Within TASK, an O vacancy with added N near the interface of amorphous HfO2 on amorphous In2O3 (1.3 Å into the amorphous In2O3 from interface 1) (remark: one site in one model; a metastable level in HSE06; the glass itself may hold the carrier; the same calculation in HSE06 missed its lab check) is found to have a 0/-1 CTL referenced to the VBM of amorphous In2O3 of 1.63 eV.